First-principles data

With LC-ωPBE-D3(BJ)/SMD//B3LYP-D4, we obtain for the aqueous cleavage of the Si-Si bond of Si(OH)3-SiH3 (a cluster model of silicon) by NH3 (3 further explicit waters, etchant at 1 mol/L, associative path) (remark: this method missed its lab check) a Gibbs energy of the product complex relative to the separated reactants (25 °C) of -56.6 kJ/mol.